First-principles data

* Cs$_2$NaFeBr$_6$ (space group Fm$\bar{3}$m): r2SCAN+rVV10 E$_f$ -1.50 eV per atom
* Mn6FeAlSi2 (space group I4/m): DFT (r2SCAN) V/N 12.2 Å³/atom
* FeAlO$_2$(OH)$_2$ (space group Cc): r2SCAN+U largest atomic magnetic moment 3.93 Bohr magnetons, magnetisation μ$_{0M}$ 0.00 T, E(lowest non-FM order) − E(FM) -97.9 meV per magnetic atom
* KMnTe$_2$ (space group I$\bar{4}$m2): DFT (r2SCAN) E$_f$ -0.74 eV per atom